First-principles data

DFT-r2SCAN gives Zr-doped polar orthorhombic HfO₂ (Pca2₁) with Zr on 75% of cation sites (cell and ions relaxed to zero stress, single Zr₂₄Hf₈O₆₄ SQS cell) a cell length a of 5.277 angstrom, a lattice parameter b of 5.061 angstrom and a unit-cell parameter c of 5.088 angstrom.
DFT-HSE06 gives Al₀.₈₃Sc₀.₁₇N (wurtzite, compensated vacancies, cation sites 2.08% vacant, N sites 2.08% vacant) (cell and ions relaxed to zero stress, single Al₃₉Sc₈N₄₇ SQS cell) a cell length a of 3.187 angstrom and a unit-cell parameter c of 4.995 angstrom.